| crystal | case | functional | remark | O 1s BE shift (initial state only) vs. mean O BE of the defect-free film [eV] | O 1s BE shift (initial state only, same atom, defective minus pristine) [eV] |
|---|---|---|---|---|---|
| melt-quenched amorphous InGaZnO4 (quench rate 270 K/ps) | O atom (bonded to 4 In; 3.25 Å from the defect) at an O vacancy holding two H (charge +2; as one H on metal and a hydroxyl; the missing O was bonded to 2 In and 2 Zn; nearest metals Zn at 1.7 Å, Zn at 1.9 Å, In at 2.9 Å, In at 3.4 Å and Ga at 3.5 Å) | DFT (r2SCAN) | not checked against measurements; a learned potential made the glass; includes a lasting rearrangement of the glass; without the cell's charged background, about 0.2 eV higher per unit of positive charge; with the core hole its sign may differ | -0.46 | 0.13 |